Calculated properties

HSE06 hybrid DFT run on LaRhPdGa2 (space group No. 119), Ag replacing Pd (AgPd), 1/5 substitution finished: substitution energy = 1.76 eV